| Crystal | Symmetry | System | Theory | Defect formation energy [eV] |
|---|---|---|---|---|
| AlGaIn2O6 | P-6m2, no. 187 | neutral O vacancy (V(O)) (next to 3 Al), 30-atom simulation cell, with respect to the elemental phases | MACE-MPA-0+D3(BJ) (machine-learned potential) | 6.50 |
| Nb2Ti3CN4 | Cm, no. 8 | neutral N vacancy (V(N)) (site 3 of 4), 30-atom simulation cell, with respect to the elemental phases | DFT-r2SCAN | 2.73 |